Calculated properties

| formula | symmetry | case | theory | remark | γ_surf [J/m²] |
|---|---|---|---|---|---|
| orthorhombic Ga₂AlN₃ | No. 44 | (010) facet, thickness t = 19.1 Å | DFT-r2SCAN | doubtful: it includes the strain energy of another functional's geometry | 2.12 |